Task: estimate the LAK on r²SCAN geometries result for a Zn atom (bonded to 4 O; 3.09 Å from the defect) at an O vacancy with one H 2.7 Å away (charge -1; as H on metal; the missing O was bonded to 1 In and 3 Zn; the metals nearest to the vacant site are Zn at 1.6 Å, Zn at 1.8 Å, In at 2.0 Å, Zn at 2.2 Å and Zn at 3.1 Å) in non-crystalline In–Ga–Zn oxide with [In]:[Ga]:[Zn] = 5:1:6 (remark: such values missed their lab check; a learned potential made the glass; it may ionize in a larger cell; metals trap two of the electrons, and in HSE06 such forms are almost never as stable as charge +1).
Answer: quadrupole coupling C_Q of ⁶⁷Zn -17.0 MHz

Task: estimate the HSE06 on r²SCAN geometries result for a Zn atom (bonded to 4 O at 1.91 to 2.01 Å) in amorphous Ga-Zn oxide (Ga:Zn = 1:1) (defect-free, quenched sample 7) (remark: such values missed their lab check; a learned potential made the glass).
Answer: quadrupole coupling C_Q of ⁶⁷Zn 19.2 MHz